Simulation summary

amorphous Ga2O3, Ga atom (bonded to 4 O; 3.65 Å from the defect) at interstitial H (charge -1; as a hydroxyl; nearest metals Ga at 2.5 Å, Ga at 2.6 Å, Ga at 2.9 Å, Ga at 3.2 Å and Ga at 3.2 Å) by HSE06 on r²SCAN geometries (remark: such values missed their lab check; a learned potential made the glass; it may ionize in a larger cell; metals trap two of the electrons) → C_Q (e²qQ/h) of ⁷¹Ga 18.3 MHz
bare Ir(111) surface, ordered monolayer of the alkyne C10H18 (R-C≡CH → RCC* + ½ H2, R = octyl), 3.93 × 10¹⁴ molecules/cm², 1 per cell by rev-vdW-DF2 (remark: this kind of calculation missed its lab check; such tilts were far too large) → tilt angle of the tails relative to the surface normal 47 deg
Ti solute at the CSL-matched Cu(111)‖W(110) interface, 1.11 nm² of interface per solute atom, supercell with 10:8 surface cells, rotation angle 5.3°, in-plane strains in W of -0.3% and -2.3% by r²SCAN (remark: not checked against measurements; an idealized interface, with no sites tried inside the W) → E_seg at the most favorable segregation site, relative to a substitutional site in bulk Cu (negative if bound) -0.55 eV
the gas-phase dissociative ionization e⁻ + S(NHMe)(NEtMe) → S(NEtMe)⁺ + NHMe + 2 e⁻ by B2GP-PLYP-D3(BJ)//ωB97X-D3(BJ) (remark: not checked against measurements) → thermodynamic threshold energy at 0 K 9.71 eV
amorphous In-Zn oxide (In:Zn = 1:1), Zn atom (bonded to 4 O at 1.98 to 2.09 Å), defect-free, quenched sample 6 by LAK on r²SCAN geometries (remark: such values missed their lab check; a learned potential made the glass) → ⁶⁷Zn quadrupolar coupling constant C_Q 25.8 MHz
HfO2 in Pca21, Si on Hf's site next to a vacancy of O, charge +1, spin 1/2, on the O site with 4 Hf at a mean 2.18 Å, about C1 symmetry, nucleus: O with 3 Hf at 2.04 to 2.14 Å, 5.08 Å from the atom with the most spin by DD-PBE0 on HSE06 geometries (remark: the electron may be partly the host's own) → isotropic part of the ¹⁷O hyperfine tensor -9.53 MHz, anisotropic part b of the ¹⁷O hyperfine interaction (A∥ = a_iso + 2b) -1.74 MHz, nuclear quadrupole coupling constant of ¹⁷O 2.00 MHz, Voronoi spin population of the atom 0.012 electrons
P21/c HfO₂ with Se substituting for 3.12% of the anions, relaxed lattice, Hf₃₂O₆₂Se₂ simulation cell by r²SCAN+rVV10 (remark: not checked against measurements) → shortest cell edge in the pseudocubic setting 5.121 Å, second-longest pseudocubic lattice parameter 5.224 Å, longest pseudocubic lattice parameter 5.252 Å
cubic ordered Ga₀.₂₅Al₀.₇₅P in P-43m, Feᵢ, ordered phase of the alloy by r²SCAN with HSE06 band edges (remark: a lower state may be missing; less sure for a partly filled d or f shell; a charge may not be stable; an unsure finite-size correction) → (2+/3+) CTL above the VBM 0.00 eV, (2+/3+) CTL below the CBM 2.30 eV
amorphous In-Ga-Zn oxide (In:Ga:Zn = 1:3:6), O atom (bonded to 1 In, 1 Ga and 2 Zn; to 1 In, 1 Ga and 1 Zn without the defect; 3.65 Å from the defect) at an O vacancy with one H 3.6 Å away (charge -1; as H on metal; the missing O was bonded to 4 Zn; the metals nearest to the vacant site are Zn at 1.6 Å, In at 1.6 Å, Zn at 1.9 Å, Zn at 3.3 Å and Zn at 3.5 Å) by HSE06 on r²SCAN geometries (remark: such values missed their lab check; a learned potential made the glass; metals trap two of the electrons, and in HSE06 such forms are almost never as stable as charge +1) → C_Q (e²qQ/h) of ¹⁷O 3.03 MHz
LaF₃(0001) facet, ligand transfer F* + B(OCH3)3 → OCH3* + BF(OCH3)2, which hands OCH3 to a top La atom (originally bonded to 9 F), surface area of 1.33 nm² per cell by RPBE//r²SCAN+rVV10 (remark: r2SCAN+rVV10 missed its lab check on barriers; a higher saddle may lie on the way; a lower path may exist; the saddle covers only a later part of the step) → energy barrier from the adsorbed state 1.08 eV, ETS − E_separated reactants 1.39 eV
alpha-Al₂O₃, Ga_Al-V_O pair, energetically preferred configuration in each charge state by r²SCAN (remark: the supercell may bias an open shell's anisotropy; not checked against measurements) → lowest principal value of the force dipole tensor at defect charge q = -1, Fermi level at the top of the valence band (positive when it dilates the crystal) 4.1 eV, middle principal elastic dipole moment at charge -1, Fermi level at VBM (sign convention: positive expands the crystal) 7.1 eV, P1 in the -1 charge state for EF = Ev (elastic dipole principal values ordered P1 ≥ P2 ≥ P3, positive for dilatation of the crystal) 18.1 eV
amorphous In-Ga-Zn oxide (In:Ga:Zn = 3:2:1), O atom (neighbours In at 2.07 Å (which has 6 O), In at 2.16 Å (6 O), In at 2.18 Å (6 O); 2.43 Å from the defect) at an O vacancy holding one H (charge -1; as H on metal; the missing O was bonded to 2 In and 1 Ga; nearest metals Ga at 1.7 Å, In at 1.8 Å, In at 2.2 Å, Ga at 3.1 Å and Ga at 3.4 Å) by HSE06 ΔSCF on r²SCAN geometries (remark: not checked against measurements; a learned potential made the glass; it may ionize in a larger cell; metals trap two of the electrons, and in HSE06 such forms are almost never as stable as charge +1; without the cell's charged background, about 0.2 eV higher per unit of positive charge) → EB(O 1s) − ⟨EB(O 1s, defect-free film)⟩ -0.92 eV
Ge, C_Ge-V_Ge pair, at the measured lattice, charge -2, spin 1, about Cs symmetry, nucleus: Ge with 3 Ge at 2.49 to 2.52 Å, 4.19 Å from the atom with the most spin, mean of 2 alike by DD-PBE0 on HSE06 geometries → Voronoi spin population of the atom 0.152 electrons
pristine Si(100) in the p(2×2) asymmetric-dimer structure, one impact of a neutral 25 eV H atom, incidence along the surface normal, lateral distance 1.79 Å to an Si atom at the top and 0.84 Å to an Si atom 1.4 Å below the top, slab temperature 0 K by r²SCAN molecular dynamics (remark: not checked against measurements; the pseudopotentials make the closest collision's repulsion too low; one trajectory, not a mean) → KE of reflected H 14.71 eV, reflected H energy as a percentage of its incident energy 58.8 %, angle of emergence of the backscattered H from the normal 56 deg, deflection angle of the reflected H from its incoming direction 124 deg
hexagonal niobium nitride (NbN) in P-6m2, Ptᵢ by optB86b-vdW on r²SCAN geometries (remark: not checked against measurements; it pushes an atom of N off its site) → heat of solution of Pt from bulk platinum 11.23 eV
gallium phosphide (GaP), Ti_Ga, charge 0, spin 1/2, about D2 symmetry, nucleus: Ti with 4 P at 2.42 to 2.43 Å, part of the defect and with the most spin by DD-PBE0 on HSE06 geometries (remark: transition-metal guests' couplings missed their lab check; the orbital term is left out, and may be large) → axial component of the ⁴⁷Ti hyperfine tensor, (A∥ − a_iso)/2 12.2 MHz
Pca2₁ HfO₂ with Ca on 6.25% and Nb on 12.5% of the cation sites, stress-free cell, one SQS of composition Hf₂₆Nb₄Ca₂O₆₄, uniform +P to -P reversal, polar ↔ spacer layers by PBEsol (remark: not checked against measurements; another path to the same state is lower) → transition-state energy for polarization switching, relative to the initial polar state 65.7 meV per formula unit
aluminum nitride (AlN), Mg_Al-Mg_Al pair, charge 0, spin 1, about Cs symmetry, nucleus: Mg with 4 N at 1.99 to 2.19 Å, part of the defect, 2.19 Å from the atom with the most spin by r²SCAN on HSE06 geometries → ²⁵Mg nuclear quadrupole coupling constant 19.3 MHz, Voronoi spin population of the atom 0.021 electrons
F⁻-mediated hydrolysis of the Si–O linkage in the SiO₂ model compound Si(OSiH₃)₂F-OSiH₃ under aqueous conditions, 3 additional explicit H₂O, etchant at 1 mol L⁻¹, associative reaction path by r²SCAN-D4/SMD//B3LYP-D4 (remark: this method missed its lab check) → ΔG_IM4 relative to the sum of the isolated reactants (adduct, T = 25 °C) 34.0 kJ mol⁻¹, free energy of the Si–O bond-breaking transition state TS4 relative to the isolated reactants at 25 °C 42.6 kJ mol⁻¹
low-cristobalite SiO₂(101) (single-silanol coverage: 4.9 nm⁻²), band of the Ti-O stretch of O bonded to Hf and Ti (one mode per cell) at the reacting site after the step Hf-O-H* + Ti(OMe)4 → Hf-O-Ti(OMe)3* + MeOH (earlier: HfCl4 binds at O-H and loses Cl as HCl, then H2O replaces the grafted group's Cl with OH, releasing HCl (three times)), in-plane cell area of 1.6 nm² by PBEsol (remark: not checked against measurements; the product may have lower forms; less sure, as it couples to atoms that were held; rough, from few k-points) → per-cell infrared absorption intensity summed over x and y in the surface plane 340 km/mol
amorphous HfSiO4, reaction Hf-O + CH3OH → Hf-OCH3 + H-O of one molecule with one Hf-O bond, at one 2.02 Å bond picked as typical, with the attacked Hf bonded to 6 O, and the leaving O to 3 Hf at angles of 113° and 147° to the bond by rev-vdW-DF2 on r²SCAN+rVV10 geometries (remark: barely checked against measurements; a learned potential made the glass; other bonds change too; probably about 0.2 eV too low, to judge by coupled cluster on molecules; the search is unsure in glasses with a metal; the attacked bond doesn't fully break) → transition-state energy relative to the gas-phase molecule and pristine glass 1.10 eV
rhombohedral YOF in R-3m, Liᵢ by r²SCAN with HSE06 band edges (remark: the carriers may be the host's own; a lower state may be missing; a further charge may be stable) → only stable charge state q 1 e
low-density a-InGaZnO₄ (ρ = 5.53 g/cm³), O atom (neighbours In at 2.09 Å (which has 5 O), In at 2.14 Å (4 O), In at 2.21 Å (5 O), In at 2.21 Å (6 O)), non-defective cell, melt-quench realization 7, spectrum broadened by 1 eV, photon energies calibrated using the experimental ZnO peak by r²SCAN with a full core hole (remark: not checked against measurements; a learned potential made the glass) → O K-edge σ_abs at peak 1 of 3 1.02 Mb, O K-edge XAS intensity at the top of peak 2 of 3 (as a cross section) 0.76 Mb, O K-edge absorption cross section at the 3rd of 3 peaks 0.61 Mb
clean C54-TiSi₂(001), S atom (bonded to 2 Si and 2 Ti of the surface) of adsorbed atomic S, adsorbed at a surface density of 0.64 × 10¹⁴ per cm² by r²SCAN ΔSCF on r²SCAN+rVV10 geometries (remark: not checked against measurements; the thin slab distorts; the surface is metastable, as it has a lower form) → S 2p3/2 BE shift from S with 2 bonded H neighbors in H₂S vapor (WF of the adsorbate-free surface added) -3.97 eV, initial-state S 2p3/2 binding energy shift (vs. S bound to 2 H in gaseous H₂S, work function of the adsorbate-free surface added) 0.29 eV, final-state (FS) term of the S 2p3/2 CLS (ref. S bound to 2 H in H₂S gas, adsorbate-free surface WF added) -4.26 eV
the aqueous oxidation of the Si-C bond of Si(OH)2F-CH3 (a cluster model of a low-k organosilicate) by H2O2 with F⁻, 3 further explicit waters, etchant at 1 mol/L, its parts already together, multistep oxidation by ωB97M-V/SMD//B3LYP-D4 (remark: this method missed its lab check) → Gibbs free energy of association of the separated reactants into the reactant complex at 25 °C 5.3 kJ mol⁻¹, free energy of activation from the separated reactants to the first transition state at 25 °C (Si–O bond formation with 2 hydrogen transfers) 61.1 kJ mol⁻¹, Gibbs free energy of the intermediate (adduct) relative to the separated reactants at 25 °C 55.0 kJ mol⁻¹, ΔG(separated reactants → product complex) at 25 °C -323.8 kJ mol⁻¹
AlN cluster model AlF₂(H₂O)-NHAl(OH)₂(H₂O) in the intermediate state of its Al–N bond-breaking reaction with F⁻ in water, 3 further explicit waters, etchant at 1 mol/L, a path on which the metal first binds the new group; at this point: with the bond whole and a new group other than water on the metal by B3LYP-D4/C-PCM → r(Al–N_leaving) 2.020 Å
reaction Si2Cl6* → 2 SiCl3* on Ni/Si-terminated NiSi(111) precovered with 1.9 Me-amd per nm², 1.54 nm² cell, Me-amd: N,N'-dimethylacetamidinate by harmonic transition-state theory on optB88-vdW//rev-vdW-DF2 (remark: the same calculation in rev-vdW-DF2 missed its lab check on clean surfaces' barriers; the search may have missed a lower arrangement of the layer; only an estimate, as no saddle converged; may be too fast, as any rise to the separated fragments isn't counted) → 200 °C forward rate constant, log10(k/s⁻¹) 5.2, 300 °C forward rate constant, log10(k/s⁻¹) 6.5, 400 °C forward rate constant, log10(k/s⁻¹) 7.3, log10 of the reactive sticking coefficient at 300 °C, neglecting site blocking by the layer -2.9
the aqueous cleavage of the Si-Br bond of Si(SiH3)3-Br (a cluster model of silicon after a halogen's etch) by OH⁻, 4 further explicit waters, etchant at 1 mol/L, direct path with no adduct by LC-ωPBE-D3(BJ)/SMD//B3LYP-D4 (remark: this method missed its lab check) → Gibbs free energy of association of the separated reactants into the reactant complex at 25 °C 31.3 kJ mol⁻¹, ΔG(separated reactants → product complex) at 25 °C -80.6 kJ mol⁻¹
heavily silicon-doped AlSb (F-43m, 1.1×10²¹ dopant atoms/cm³ on 6.25% of the antimony sites), ordered neutral dopants, r2SCAN+rVV10 lattice parameters of the pristine host, spin-orbit coupling neglected by HSE06 on r²SCAN geometries (remark: not checked against measurements) → EF depth below EV (undoped host in the RBA, same hole density p) 0.277 eV, DOS at the Fermi level in the rigid-band approximation (undoped host, same hole density) 6.1e+21 per eV per cm³
amorphous 5:1:6 indium-gallium-zinc oxide, In atom (neighbours O at 2.11, 2.16, 2.17 and 2.21 Å; H at 1.77 Å; nearest metal Zn at 2.98 Å; 1.77 Å from the defect) at an O vacancy holding two H (charge 0; as two H on metals; the missing O was bonded to 1 In and 2 Zn; nearest metals Zn at 1.9 Å, In at 2.1 Å, Zn at 2.1 Å, Zn at 2.8 Å and Zn at 3.0 Å) by LAK on r²SCAN geometries (remark: such values missed their lab check, which had only other elements; a learned potential made the glass; includes a lasting rearrangement of the glass) → ¹¹⁵In NQCC (C_Q) 334 MHz, electric-field-gradient (EFG) asymmetry η 0.56
the reactant complex of the gas-phase protolysis TaH3Cp2 + HCOOH → TaH2(HCOO)Cp2 + H2, singlet by ωB97X-D3(BJ) → H–H distance (bond formed in the reaction) 1.52 Å, H–H Mayer bond order (bond formed in the reaction) 0.10
reaction Zr(CH3O)(MeCp)2(CH3)(g) + 2 SiH4(g) → ZrSi2(s) + MeCpH(g) + cyclo[C(CH2)CHCHCHCH](g) + 1/2 C2H4(g) + HCHO(g) + 5 H2(g), MeCpH: 1-methylcyclopentadiene by r²SCAN+rVV10//rev-vdW-DF2 (remark: this method missed its lab check, putting depositions too far uphill) → ΔE_elec of reaction 4.95 eV, ΔG_rxn (200 °C, each gas at 1 bar) 1.07 eV, ΔG_rxn (300 °C, each gas at 1 bar) 0.38 eV, ΔG_rxn (400 °C, each gas at 1 bar) -0.33 eV